With mBEEF, we obtain for tetragonal AgCo₄Pd in P4/mmm a theoretical band gap of 0.00 eV.

Calculations on Nb4C5 in I4/m (on the lattice of Nb4N5) with r2SCAN-L yield a density of states within about 0.2 eV of the Fermi level of 0.404 states/eV per atom.

Calculations on Ti6Nb3FeIr2 in Cmmm with DFT-PBEsol yield a net moment of 0.01 μB/atom.

Calculations on SrNiO3 in Pm-3m with HSE12s yield a density of states within about 0.2 eV of the Fermi level of 0.217 states/eV per atom.

Calculations on hexagonal CeInZn in P6₃/mmc (biaxial ε∥ = +0.75%, (11-20) plane) with HSEsol (remark: doubtful: the cells may be in different spin or electronic states, so their differences needn't come from the stated change) yield a net moment of 0.49 μB/atom.

Calculations on monoclinic SSe₃Zn₄ in Pm with hybrid DFT (HSE06) yield a theoretical band gap of 2.51 eV.

With evGW0@r2SCAN, we obtain for tetragonal H₄PdSr₂ in I4/mmm (same cell size and shape as Ca₂PdH₄) a theoretical smallest direct gap of 1.681 eV.

Calculations on tetragonal MgO₂Zn in I-42d (biaxial ε∥ = +1.5%, (001) plane) with DFT (LDA) yield a hole mass (harmonic mean over directions) of 0.908 m_e, an energy relative to the unstrained cell of 1.298 meV/atom and a mean in-plane stress, positive in tension of 1.147 GPa.

Calculations on triclinic Al₃AuO₆ in P-1 with DFT (r2SCAN) (remark: doubtful: it includes the strain energy of another functional's geometry) yield an energy of formation of -2.47 eV/atom.

With DFT-PBEsol, we obtain for CuCo3Ni2 in Amm2 a volume of 10.6 Å³/atom.

Calculations on orthorhombic CoPd₅ in Amm2 with DFT (r2SCAN) yield a volume of 14.5 Å³/atom.

Calculations on monoclinic C₆H₅N₃OS in P2₁ (external pressure of 6 GPa) with HSE06+D3(BJ) yield a theoretical smallest direct gap of 3.336 eV.

With DFT (r2SCAN), we obtain for orthorhombic AlCu₂Rh in Pmm2 a volume of 12.8 Å³/atom.

Calculations on tetragonal CdGeK₂Te₄ in I-42m with hybrid DFT (HSE06) yield a volume of 34.4 Å³/atom.

With DFT (r2SCAN), we obtain for RuFe2ZnC in P4/mmm (+1.2% uniaxial strain along [001]) a density of states within about 0.2 eV of the Fermi level of 0.662 states/eV per atom, a spin polarisation near the Fermi level of -41.82 % and a largest spin moment on one atom of 2.373 μB.

With optB86b-vdW, we obtain for monoclinic C₁₈H₈N₄O₂ in C2/m (external pressure of 2 GPa) a theoretical band gap of 1.22 eV.